Q: What does DFT-r2SCAN give for CuZr4S8 (R-3m) (no spin)?
A: The ρ_calc is 4.08 g cm⁻³, the cohesive energy E_c is 5.46 eV/atom and the total DOS at the Fermi energy is 0.327 per eV per atom.

Q: What does DFT-r2SCAN give for Sn3Hf5H8 (P-3m1)?
A: The ρ_calc is 10.21 g cm⁻³, the energy relative to the most stable decomposition products is 55 meV per atom, the cohesive energy E_c is 4.16 eV/atom and the total DOS at the Fermi energy is 0.40 per eV per atom.

Task: estimate the DFT-r2SCAN result for HgBe15S16 (I-43m).
Answer: ρ_calc 2.93 g cm⁻³ and energy relative to the most stable decomposition products 29 meV per atom

Task: estimate the r2SCAN+D4 result for ThTeIF (P21/m).
Answer: ρ_calc 7.59 g cm⁻³

Task: estimate the DFT-r2SCAN result for NbFeRa2O6 (P63mc).
Answer: ρ_calc 7.84 g cm⁻³, energy relative to the most stable decomposition products 26 meV per atom and cohesive energy E_c 5.84 eV/atom

In the lab, IF5 (C2/c) shows a density of 3.678 g/cm³ (273.15 K).
Task: estimate the vdW-DF-cx result for IF5 (I4mm).
Answer: ρ_calc 3.26 g cm⁻³ and energy relative to the most stable decomposition products 23 meV per atom

Task: estimate the r2SCAN+rVV10 result for LaLuSi (I4/mmm).
Answer: ρ_calc 7.05 g cm⁻³, energy relative to the most stable decomposition products 4 meV per atom, cohesive energy E_c 5.20 eV/atom and total DOS at the Fermi energy 0.52 per eV per atom

Q: What does r2SCAN+rVV10 give for Ga2SeS2 (Imm2)?
A: The ρ_calc is 4.19 g cm⁻³, the energy relative to the most stable decomposition products is 12 meV per atom and the cohesive energy E_c is 3.75 eV/atom.

Q: What does DFT-r2SCAN give for OsLa2SiAs (P4/nmm)?
A: The ρ_calc is 7.52 g cm⁻³, the energy relative to the most stable decomposition products is 9 meV per atom, the cohesive energy E_c is 5.85 eV/atom and the total DOS at the Fermi energy is 0.42 per eV per atom.

Task: estimate the DFT-r2SCAN result for Mn3Zr3SiAs2 (P-62m).
Answer: ρ_calc 6.87 g cm⁻³, cohesive energy E_c 5.00 eV/atom and total DOS at the Fermi energy 0.476 per eV per atom

Q: What does rev-vdW-DF2 give for TaSeS (P3m1)?
A: The ρ_calc is 7.78 g cm⁻³, the energy relative to the most stable decomposition products is 30 meV per atom and the total DOS at the Fermi energy is 0.58 per eV per atom.

Q: What does DFT-r2SCAN give for Cu2Lu (I4/mmm)?
A: The ρ_calc is 10.28 g cm⁻³, the energy relative to the most stable decomposition products is 60 meV per atom, the cohesive energy E_c is 4.24 eV/atom and the total DOS at the Fermi energy is 0.34 per eV per atom.